Computed values

With LDA, we obtain for Ca3Cu2O4Cl2 (#139) a formation energy of -2.40 eV/atom.
Calculations on Al3NPAs (#156) with PBE yield a formation energy of -0.52 eV/atom.
With PET-MAD-S 1.6 (machine-learned potential), we obtain for LiSbS2 (#123) a formation energy of -0.72 eV/atom.
Calculations on ordered Si0.5Ge0.5 (#8) with LAK (remark: doubtful: it includes the strain energy of another functional's geometry) yield a formation energy of 0.04 eV/atom.
With PET-OMat-S (machine-learned potential), we obtain for PbZnSeTe (#160) a formation energy of -0.36 eV/atom.
Calculations on B3 AlP with LDA yield a formation energy of -0.64 eV/atom. In experiments on it, the formation enthalpy is -166.6 kJ/mol (sphalerite).
With PET-OMAD-S (machine-learned potential), we obtain for CdZnSSe (#156) a formation energy of -0.64 eV/atom.
With PBE, we obtain for zincblende AlAs (#216) a formation energy of -0.49 eV/atom. When it is measured, the formation enthalpy is -28 kcal/mol, or -0.607 eV/atom.
With PBE, we obtain for Ag5HgSbO6 (P-31c) (remark: doubtful) a formation energy of -0.50 eV/atom.
Calculations on Au2PbPSb (Amm2) with SevenNet-0 (machine-learned potential) yield a formation energy of -0.01 eV/atom.
Calculations on As2Te2Se (#160) with PBE+D3(BJ) yield a formation energy of -0.04 eV/atom.
Calculations on Sn3N4 (P31c) with PBE (remark: doubtful: it includes the strain energy of another functional's geometry) yield a formation energy of 0.33 eV/atom.
With r2SCAN, we obtain for CuBiCl4 (#65) a formation energy of -0.90 eV/atom.
With PBE, we obtain for ErCo6Si6 (#191) a formation energy of -0.57 eV/atom.
With PBEsol, we obtain for HgZnGaAs2 (#10) (remark: doubtful: it includes the strain energy of another functional's geometry) a formation energy of 0.16 eV/atom.
Calculations on AuBiZr2O6 (#123) with MACE-MPA-0 (machine-learned potential) yield a formation energy of -2.18 eV/atom.